## BaHf4S8 (space group R-3m)
r2SCAN meta-GGA results
density of states within about 0.4 eV of the Fermi level: 0.334 states/eV per atom

## K2N6NiO12Pb (space group Fm-3), V(K)^×, 44-atom cell
TASK results
net spin moment of the cell: 3 μB
largest spin moment on one atom: 1.223 μB

## Ga4InP4Sb(100) slab (space group Imm2), 7.9 Å film
DFT (PBEsol) results
surface energy: 0.66 J/m²

## Tl3SeF (space group P21/m), (010) surface, 8.4 Å film
r2SCAN meta-GGA results
surface energy: 0.16 J/m²

## RuSn4Zn (space group I4/mcm), Zn(Sn)^×, 24-atom cell, from the pure elements
PET-OMAD-S (machine-learned potential) results
formation energy: 0.19 eV

## rock salt GaTe(110) slab, 4.1 Å film
MACE-MPA-0 (machine-learned potential) results
surface energy: 0.16 J/m²

## BiLa2O2 (space group I4/mmm), Cd(Bi), 1 in 5
r2SCAN meta-GGA results
density of states within about 0.4 eV of the Fermi level: 0.211 states/eV per atom

## Cu2Mg4Y (space group R-3m), C(i)^×, 28-atom cell, from the pure elements
DFT (PBEsol) results
formation energy: 0.97 eV

## BrHOSr(010) slab (space group C2/m), 10.6 Å film
MS1 results
electron affinity: 1.26 eV

## OsP4Ru (space group P2/m)
DFT (PBEsol) results
bulk modulus: 217 GPa

## Al4Ga4Mg5(100) slab (space group I4/m), 7.7 Å film
r2SCAN meta-GGA results
mean distance to the nearest neighbour: 2.666 Å
distance between the film's outermost nuclei: 6.128 Å
shortest distance between two atoms: 2.563 Å

## P5Sb(001) slab (space group P21/m), 5.4 Å film
r2SCAN meta-GGA results
ionization potential: 5.16 eV

## Ca3Li3SnZn5 (space group Imm2)
SG4 results
density of states within about 0.4 eV of the Fermi level: 0.485 states/eV per atom

## K2P3 (space group Fddd)
DD-r2SCANH results
computed widest gap near the Fermi level: 2.386 eV
computed gap between filled and empty levels: 2.386 eV

## Sc2CoGa, (110) film, about 9 Å thick, with Ru for the outermost Ga
HSE06 hybrid DFT results
remark: doubtful
work function: 3.70 eV

## PSYZn, P(S)^× in a sheet, 32-atom cell
r2SCAN+D3(BJ) results
remark: doubtful
ionization potential: 6.26 eV

## rock salt CrN (space group Fm-3m), Mg(Cr), 1 in 16
optB86b-vdW results
remark: not the ground state; doubtful
net spin moment of the cell: 28.6 μB

## Al3As3InP(11-20) slab (space group R3m), 6.1 Å film
HISS results
computed band gap: 1.31 eV

## La2MgO6Si (space group R-3), Ga(Si), 1 in 4
r2SCAN+rVV10 results
computed widest gap near the Fermi level: 4.570 eV
computed gap between filled and empty levels: 0.000 eV

## FeCoPt2 (space group Cm), (010) surface, 6.7 Å film
HSE06 hybrid DFT results
remark: doubtful: it includes the strain energy of another functional's geometry
surface energy: 1.93 J/m²

## CdPb3SeTe3 (space group Amm2)
DFT (PBEsol) results
shear modulus (Hill average): 19.58 GPa
Young's modulus (Hill average): 50.88 GPa
Poisson's ratio (Hill average): 0.299
longitudinal speed of sound in a polycrystal: 2.907 km/s
transverse speed of sound in a polycrystal: 1.556 km/s
elastic Debye temperature: 165.2 K

## Al3Ga2PtSc3 (space group P-62m), Sc(Al)^×, 27-atom cell
rMS-RPBEl results
remark: doubtful: the average over energy may be far from the value at the Fermi level itself, and can even change the other way
density of states within about 0.4 eV of the Fermi level: 0.350 states/eV per atom

## Cu3KP2Rb2 (space group R-3m)
HSE06 hybrid DFT results
volume: 25.8 Å³ per atom

## RuCoSi2 (space group P21), (100) surface, 9.1 Å film
r2SCAN meta-GGA results
density of states within about 0.2 eV of the Fermi level: 0.409 states/eV per atom
spin polarisation near the Fermi level: 5.23 %
largest spin moment on one atom: 0.594 μB

## Au3Cu3Ga (space group P63/m)
vdW-DF3-opt1 results
density of states within about 0.4 eV of the Fermi level: 0.291 states/eV per atom

## B4GaP4Sb (space group I-4)
r2SCAN meta-GGA results
lattice constant a: 7.649 Å
lattice constant c: 4.878 Å

## Cd6MgSeTe6 (space group R3m)
HSE06 hybrid DFT results
lattice constant a: 4.585 Å
lattice constant c: 78.60 Å

## La2PdAs (space group Cmcm), (110) surface, 8.1 Å film
HSE06 hybrid DFT results
remark: doubtful: it includes the strain energy of another functional's geometry
surface energy: 1.06 J/m²

## AlZn7 (space group P-6m2), In(Zn) (site 3 of 3), 1 in 21
r2SCAN meta-GGA results
remark: doubtful: the k-mesh, or the interpolation on it, may be too coarse
lattice constant a: 5.292 Å
lattice constant c: 4.972 Å
mean distance from the doped site to its 12 nearest neighbours: 2.917 Å
change in volume per atom: 4.054 %

## Ba4SrO5 (space group I4/m), As substituting for O (next to 4 Ba and 2 Sr), 1 in 20
r2SCAN meta-GGA results
lattice constant a: 8.748 Å
lattice constant c: 5.539 Å
mean distance from the doped site to its 6 nearest neighbours: 3.027 Å
change in volume per atom: 3.555 %

## Ca3Sn (space group P63/m), V(Sn)^×, 24-atom cell
r2SCAN meta-GGA results
mean outward shift of the defect site's first shell of neighbours: -0.083 Å
largest shift of a host atom: 1.078 Å

## AgSe2Y(11-20) slab (space group P-3m1), 8.0 Å film
DFT-LDA results
ionization potential: 5.62 eV